| Crystal | Space group | System | Theory | Remark | Isotropic ⁷Li hyperfine coupling a [MHz] | Axial ⁷Li hyperfine coupling b (A∥ = a + 2b) [MHz] | Quadrupole coupling eQVzz/h of ⁷Li [MHz] | Net spin on the atom (in its Voronoi cell) [electrons] |
|---|---|---|---|---|---|---|---|---|
| β-gallium oxide | - | N<sub>O</sub>–Li<sub>Ga</sub> pair, charge 0, spin 1/2, on the O site with 3 Ga at a mean 1.91 Å and the Ga site with 6 O at a mean 2.00 Å, about C1 symmetry, nucleus: Li with 5 O at 1.94 to 2.22 Å, part of the defect, 2.98 Å from the atom with the most spin | DFT-HSE06 | - | -0.13 | 1.10 | -0.16 | 0.004 |
| monoclinic hafnium oxide | P2<sub>1</sub>/c, monoclinic | Li<sub>i</sub>–In<sub>Hf</sub> pair, charge -1, spin 1/2, about C1 symmetry, nucleus: Li with 4 O at 1.88 to 1.96 Å, 1 In at 2.42 Å and 1 Hf at 2.53 Å, part of the defect, 2.53 Å from the atom with the most spin | PBEsol on HSE06 geometries | this charge is never the stable one | -0.68 | 0.64 | -0.47 | 0.013 |